Calculated properties

Sr₂NiAgSn₄ in Amm2, orthorhombic / r²SCAN / absorption of a small sphere in water (400 to 700 nm): 16 μm²/μm³ / absorption of a small sphere in water (700 to 1350 nm): 9.0 μm²/μm³
ZrNi₁₅Ge₄ in P4/mmm, tetragonal / r²SCAN / absorption of a small sphere in water (400 to 700 nm): 16 μm²/μm³ / absorption of a small sphere in water (700 to 1350 nm): 2.5 μm²/μm³
SrMnAsO6 in P312 / r2SCAN+U / absorption of a small sphere in water (400 to 700 nm): 2.4 μm²/μm³ / absorption of a small sphere in water (700 to 1350 nm): 12 μm²/μm³
TiVSnC in P3̄m1, trigonal / r²SCAN / absorption of a small sphere in water (400 to 700 nm): 13 μm²/μm³ / absorption of a small sphere in water (700 to 1350 nm): 5.8 μm²/μm³
Y₂Pt₃AlSi₄ in P4̄m2, tetragonal / r²SCAN / absorption of a small sphere in water (400 to 700 nm): 15 μm²/μm³ / absorption of a small sphere in water (700 to 1350 nm): 8.0 μm²/μm³
YZr11 in P6/mmm / r²SCAN / absorption of a small sphere in water (400 to 700 nm): 13 μm²/μm³ / absorption of a small sphere in water (700 to 1350 nm): 4.5 μm²/μm³
BaMg₄Au₂ in P4₂/mnm, tetragonal / r²SCAN / absorption of a small sphere in water (400 to 700 nm): 18 μm²/μm³ / absorption of a small sphere in water (700 to 1350 nm): 3.9 μm²/μm³
TaNi2Pd in I4/mmm / r²SCAN / absorption of a small sphere in water (400 to 700 nm): 7.1 μm²/μm³ / absorption of a small sphere in water (700 to 1350 nm): 3.0 μm²/μm³
CaLaIrGe₂ in C2/m, monoclinic / r²SCAN / absorption of a small sphere in water (400 to 700 nm): 18 μm²/μm³ / absorption of a small sphere in water (700 to 1350 nm): 7.1 μm²/μm³
La₂BiS in R3̄m, rhombohedral / r2SCAN+rVV10 / absorption of a small sphere in water (400 to 700 nm): 13 μm²/μm³ / absorption of a small sphere in water (700 to 1350 nm): 11 μm²/μm³
SrCu₅Zn₇ in Imm2, orthorhombic / r²SCAN / absorption of a small sphere in water (400 to 700 nm): 19 μm²/μm³ / absorption of a small sphere in water (700 to 1350 nm): 2.3 μm²/μm³
Ba2AgAuSb2 in P-6m2 / r2SCAN+rVV10 / absorption of a small sphere in water (400 to 700 nm): 15 μm²/μm³ / absorption of a small sphere in water (700 to 1350 nm): 1.4 μm²/μm³
YbBe13 in Fm-3c / r²SCAN / absorption of a small sphere in water (400 to 700 nm): 17 μm²/μm³ / absorption of a small sphere in water (700 to 1350 nm): 5.3 μm²/μm³
V5C2 in C2/c / r²SCAN / absorption of a small sphere in water (400 to 700 nm): 11 μm²/μm³ / absorption of a small sphere in water (700 to 1350 nm): 3.6 μm²/μm³
inverse Heusler Fe₂RhGe / r²SCAN / absorption of a small sphere in water (400 to 700 nm): 16 μm²/μm³ / absorption of a small sphere in water (700 to 1350 nm): 5.1 μm²/μm³
Co₄Ni₃ in Immm, orthorhombic / r²SCAN / absorption of a small sphere in water (400 to 700 nm): 12 μm²/μm³ / absorption of a small sphere in water (700 to 1350 nm): 3.7 μm²/μm³
Sc₂Mg₃Cu₄ in P3̄m1, trigonal / r²SCAN / absorption of a small sphere in water (400 to 700 nm): 26 μm²/μm³ / absorption of a small sphere in water (700 to 1350 nm): 5.3 μm²/μm³
Sc₄O in Pm3̄m, cubic / r²SCAN / absorption of a small sphere in water (400 to 700 nm): 24 μm²/μm³ / absorption of a small sphere in water (700 to 1350 nm): 6.9 μm²/μm³
MgSnBi2 in I-42d / r2SCAN+rVV10 / absorption of a small sphere in water (400 to 700 nm): 10 μm²/μm³ / absorption of a small sphere in water (700 to 1350 nm): 4.4 μm²/μm³
BaSrAuGe2Si in Fmmm / r²SCAN / absorption of a small sphere in water (400 to 700 nm): 12 μm²/μm³ / absorption of a small sphere in water (700 to 1350 nm): 6.5 μm²/μm³
BaIn₂Sn₂ in I4/mmm, tetragonal / r²SCAN / absorption of a small sphere in water (400 to 700 nm): 12 μm²/μm³ / absorption of a small sphere in water (700 to 1350 nm): 5.1 μm²/μm³
SrHgSn in P6₃mc, hexagonal / r²SCAN / absorption of a small sphere in water (400 to 700 nm): 15 μm²/μm³ / absorption of a small sphere in water (700 to 1350 nm): 2.2 μm²/μm³
Y₂Mg₃Cu₉ in C222, orthorhombic / r²SCAN / absorption of a small sphere in water (400 to 700 nm): 21 μm²/μm³ / absorption of a small sphere in water (700 to 1350 nm): 3.3 μm²/μm³
Sc₃Zn₈ in Immm, orthorhombic / r²SCAN / absorption of a small sphere in water (400 to 700 nm): 19 μm²/μm³ / absorption of a small sphere in water (700 to 1350 nm): 5.4 μm²/μm³
Ba3Sr3Au4 in Amm2 / r²SCAN / absorption of a small sphere in water (400 to 700 nm): 54 μm²/μm³ / absorption of a small sphere in water (700 to 1350 nm): 6.2 μm²/μm³
Y2Mg3Zn3 in R3m / r²SCAN / absorption of a small sphere in water (400 to 700 nm): 14 μm²/μm³ / absorption of a small sphere in water (700 to 1350 nm): 6.4 μm²/μm³
half-Heusler MgNiSb / r²SCAN / absorption of a small sphere in water (400 to 700 nm): 14 μm²/μm³ / absorption of a small sphere in water (700 to 1350 nm): 15 μm²/μm³
Zr6CO2 in P-31m / r²SCAN / absorption of a small sphere in water (400 to 700 nm): 15 μm²/μm³ / absorption of a small sphere in water (700 to 1350 nm): 6.9 μm²/μm³
Rh₂PtAl in Cmmm, orthorhombic / r²SCAN / absorption of a small sphere in water (400 to 700 nm): 16 μm²/μm³ / absorption of a small sphere in water (700 to 1350 nm): 3.3 μm²/μm³
MgSn in R3̄m, rhombohedral / r²SCAN / absorption of a small sphere in water (400 to 700 nm): 8.0 μm²/μm³ / absorption of a small sphere in water (700 to 1350 nm): 2.4 μm²/μm³
Sr₂NiGa in R3m, rhombohedral / r2SCAN+rVV10 / absorption of a small sphere in water (400 to 700 nm): 42 μm²/μm³ / absorption of a small sphere in water (700 to 1350 nm): 8.1 μm²/μm³
MgNi₄B₄ in P4₂/n, tetragonal / r²SCAN / absorption of a small sphere in water (400 to 700 nm): 20 μm²/μm³ / absorption of a small sphere in water (700 to 1350 nm): 6.3 μm²/μm³